PBE+D2 predicts that YLiS2O8 in Amm2 (15 GPa) has a calculated band gap of 5.4 eV.
LAK predicts that CuIn in P-6m2 (on the lattice of AgIn) has a calculated band gap of 0.0 eV.